DFT results

When the (100) surface of CaIrGa3 (I4mm) (4.2 Å film) is calculated with GGA-PBEsol, the workfunction is 3.41 eV.
We ran HLE16 on the (001) facet of RuAs$_{3}$ (P$\bar{1}$) (3.9 Å thick) (remark: doubtful) and found that its workfunction is 5.76 eV.
We ran GGA-PBEsol on the (110) facet of FeRh$_{2}$In (Fm$\bar{3}$m) (4.4 Å thick) and found that its workfunction is 4.66 eV.
We ran r²SCAN on a thin (010)-oriented layer of SrRuSi$_{2}$ (approximately 8 Å thick, indexed in the ordered unit cell, with Fe on the outermost Ru sites) (remark: doubtful) and found that its workfunction is 3.27 eV.